{"compound": "RuAl(110)/O-terminated α-quartz SiO2(0001) coincidence interface with P substituted on Ru sites", "system": "1.26 nm² of interface per solute atom, surface cell ratio 10:6, relative rotation 0°, residual SiO2 strain 1.1% / -1%", "method": "RPBE", "remark": "not checked against measurements; an idealized interface, with no sites tried inside the SiO2; the partner has distorted; the host has moments that may be an artifact; the interface was relaxed in a higher electronic state", "solute binding energy at the most stable site relative to a substitutional site in bulk RuAl, negative if bound [eV]": -3.15}